First-principles data

Cd2ZnS3 [Imm2, No. 44] / a thermal average over PBEsol's bands (fitted to HSE06's, with spin-orbit coupling) (remark: not converged) / holes' conductivity mass on HSE06's bands 0.919 mₑ
Rb3Ta(O2)4 (rubidium tetraperoxotantalate) [I-42m, No. 121], (110)-oriented surface / r2SCAN (remark: may be polar) / surface energy 0.52 J/m2